DFT results

* AuSrAs(110) slab in I4₁md, #109, film 7.7 angstroms in thickness: HLE17 electron affinity 4.02 eV
* Au₅Ni in C2/m, #12: DFT-r2SCAN volume 16.4 Å³/atom
* ZrP2O6F2, sheet: DFT-r2SCAN electron affinity 3.44 eV
* Au₂Mg₂Ba in I4/mmm, #139, nickel dopant on a gold site, 1 out of 10: DFT-r2SCAN lattice constant a 4.469 Å, lattice constant c 12.45 Å, mean distance from the doped site to its 5 nearest neighbours 2.716 Å, change in volume per atom -1.563 %
* Ti2Si2MoC5 in R3m, Sb substituting for Si (site 2 of 2), 1 in 8: DFT-HSE06 (remark: doubtful: it includes the strain energy of another functional's geometry) substitution energy 2.35 eV
* AlInBP₃ in Cm, #8: DFT-PBEsol shear modulus (Hill average) 53.99 GPa, Young's modulus (Hill average) 136.1 GPa, Poisson's ratio (Hill average) 0.260, longitudinal speed of sound in a polycrystal 6.714 km/s, transverse speed of sound in a polycrystal 3.823 km/s, elastic Debye temperature 479.3 K
* Y₂CaSe₄(110) slab in Imma, #74, film 11.6 angstroms in thickness: DFT-HSE06 electron affinity 3.32 eV
* YMg₅Ca₂ in I4/mmm, #139, neutral calcium interstitial, 32-atom cell, chemical potentials of the pure elements: DFT-r2SCAN defect formation energy 1.55 eV
* Ga₄Pd₃Ba in P4/mmm, #123: DFT-r2SCAN density of states within about 0.4 eV of the Fermi level 0.417 states/eV per atom
* CdTlAsBr₆(112̄0) slab in P312, #149, film 6.9 angstroms in thickness: DFT-r2SCAN ionization energy 7.01 eV
* Ta5RhPt4 in P4/mmm, (101) surface, 11.1 Å film: AM05 density of states within about 0.2 eV of the Fermi level 0.854 states/eV per atom
* CuLa₂CsSe₄ in Cmcm, #63, neutral missing lanthanum atom, supercell of 32 atoms: DFT-HSE06 calculated widest gap near the Fermi level 0.896 eV, calculated gap between filled and empty levels 0.426 eV, net spin moment of the cell 3 μB, largest spin moment on one atom 0.313 μB
* In₂Mg₆N(111) slab in Fm3̄m, #225, film 20.4 angstroms in thickness: DFT-HSE06 density of states within about 0.2 eV of the Fermi level 0.354 states/eV per atom
* CsCl-type FeCo, molybdenum dopant on an iron site, 1 out of 16: DFT-r2SCAN substitution energy 1.37 eV
* Rb₄SiO₄ in P1̄, #2: DFT-r2SCAN mean electron mass 0.45 m_e
* TiHf₄C₂N₃ in Immm, #71: DFT-PBEsol elastic Debye temperature 583.7 K
* PbIn₂F₄, two-dimensional (2D) nanosheet: HISS ionization energy 5.92 eV
* orthorhombic perovskite CoNaF₃(100) slab, film 5.6 angstroms in thickness: DFT-r2SCAN (remark: not the ground state) calculated band gap 1.67 eV
* Sr4Ca6PdIr3 in P1: r2SCAN+D3(BJ)+SOC density of states within about 0.4 eV of the Fermi level 0.473 states/eV per atom
* La6AlSb2, (10-10) film, about 7 Å thick (on the ordered crystal's own axes), with Nd for the outermost La: DFT-PBEsol density of states within about 0.2 eV of the Fermi level 2.221 states/eV per atom, spin polarisation near the Fermi level 58.04 %, largest spin moment on one atom 3.691 μB
* Ni₂Ir in I4/mmm, #139, platinum dopant on a nickel site, 1 out of 18: DFT-r2SCAN density of states within about 0.4 eV of the Fermi level 1.547 states/eV per atom
* Al2PAs, (110) film, about 8 Å thick, with N for the outermost As: DFT-r2SCAN ionization energy 5.23 eV
* Zr₃HfS₇Se in P3m1, #156, neutral selenium antisite on the sulfur site (site 3 of 7), 36-atom cell, chemical potentials of the pure elements: SevenNet-0+D3(BJ) (machine-learned potential) defect formation energy 0.44 eV
* Ag3TeSe4 in Pmn21, (010) surface, 14.5 Å film: MACE-MPA-0 (machine-learned potential) surface energy 0.08 J/m2
* ZrBaAs₂O₈ in P3̄, #147, tin dopant on an arsenic site, 1 out of 6: DFT-PBEsol net spin moment of the cell 1 μB, largest spin moment on one atom 0.582 μB
* Co₄TiMg₃ in P4/mmm, #123: MACE-MPA-0 (machine-learned potential) volume 13.6 Å³/atom
* Al₂InScN₄(010) slab in C2/m, #12, film 6.1 angstroms in thickness: PET-OMat-S (machine-learned potential) surface energy 1.82 J/m2
* ScGa2Al3N6 in P3m1: evGW0@r2SCAN calculated widest gap near the Fermi level 4.476 eV, calculated gap between filled and empty levels 4.476 eV
* Pt₄HfSe₉Te in P3m1, #156: DFT (LDA) density of states within about 0.4 eV of the Fermi level 0.271 states/eV per atom
* Al₂Ga₂In₂AsSb₅ in P1, #1: SCAN (remark: doubtful: it includes the strain energy of another functional's geometry) energy of formation -0.20 eV/atom
* InAg₆Ba₂ in P3̄m1, #164: MACE-MPA-0 (machine-learned potential) bulk modulus 37 GPa
* HfCu₂S₃(100) slab in P2₁/m, #11, film 12.1 angstroms in thickness: DFT-HSE06 electron affinity 4.04 eV